Simulation summary

Formula  Space group  System  Functional  Ionization potential (IP) [eV]
(001) wolframite-type ScNbO₄ surface  P2/c  O termination above O and ScNb, from the bulk band edges  HSE06 hybrid DFT  8.19
Sr6ScGa(BO3)6  R-3  (11-20) surface, ending in SrO over Sr, from the bulk band edges  HSE06 hybrid DFT  5.11
(201̄) Ag₂CuFeF₇ surface  C2/c  a half-occupied layer of F termination above F and F, from the bulk band edges  r²SCAN+U  6.45
(010) RbHgSbSe₃ surface  P2₁/c  a half-occupied layer of Sb termination above 2 Se, from the bulk band edges  HSE06 hybrid DFT  5.84
K2(OH)Br  P21/m  (100) surface, ending in H over Br, from the bulk band edges  r2SCAN meta-GGA  5.51
SrLa2IrO6  P21/c  (10-1) surface, ending in O over O and O, from the bulk band edges  r2SCAN meta-GGA  3.51
(311̄) ordered Hg₀.₅Cd₀.₅O surface  C2/m  O termination above HgCd, from the bulk band edges  r2SCAN meta-GGA  5.40
(010) BaSrSiS₄ surface  P2₁/m  a half-occupied layer of S termination above BaSrSiS₂, from the bulk band edges  r²SCAN+rVV10  6.21